Task: estimate the rev-vdW-DF2 result for CH2C(O)NC* dissociation into CH2CO* and CN* on Ni(111).
Answer: N-C separation at the saddle point for the dissociating bond 1.97 Å, abs(ν_imag) at the TS, rigid slab 301 cm^-1, q_Bader(ads) at the TS -0.83 e and ZPE correction to Ea,fwd -0.11 eV

Task: estimate the rev-vdW-DF2 result for CH3C(O)NC* dissociation into CH3CO* and CN* on Cu(111).
Answer: N-C separation at the saddle point for the dissociating bond 1.74 Å, abs(ν_imag) at the TS, rigid slab 378 cm^-1, q_Bader(ads) at the TS -0.77 e and ZPE correction to Ea,fwd -0.08 eV

Task: estimate the rev-vdW-DF2 result for the reaction CH3C(CH3)NCHCH* → CH3CCH3* + CHCHN* on Si-terminated NiSi2(111).
Answer: N-C separation at the saddle point for the dissociating bond 2.46 Å, abs(ν_imag) at the TS, rigid slab 122 cm^-1, q_Bader(ads) at the TS -2.15 e and ZPE correction to Ea,fwd -0.10 eV